Calculated properties

cubic ordered Ni<sub>2</sub>Sn<sub>0.5</sub>Si<sub>0.5</sub>O<sub>4</sub> in F-43m, under 2 GPa
functional: LDA+U
magnetic moment per atom: 0.57 μB per atom

tetragonal FeCu<sub>2</sub>Pt in P4/mmm
functional: rev-vdW-DF2
magnetic moment per atom: 0.86 μB per atom

W2CrFe in Fm-3m
functional: v2-sregTM
magnetic moment per atom: 0.45 μB per atom

tetragonal Mn<sub>6</sub>FeCoNi<sub>4</sub> in I4/mmm
functional: DFT-r2SCAN
magnetic moment per atom: 2.24 μB per atom

NiPtAl2 in I-4m2, on the lattice of NiCuAl2
functional: rVV10
magnetic moment per atom: 0.00 μB per atom

orthorhombic ZrTiPbO<sub>2</sub> in Cmcm
functional: TM
magnetic moment per atom: 0.17 μB per atom

GdRu2 in Fd-3m
functional: PBEsol+SOC
remark: not the ground state
magnetic moment per atom: 0.00 μB per atom
lab value: GdRu2 (MgZn2 type, P63/mmc): saturation moment per atom = 2.1 μB (0 K)

D019 Fe<sub>3</sub>Ga
functional: DFT-r2SCAN
magnetic moment per atom: 1.85 μB per atom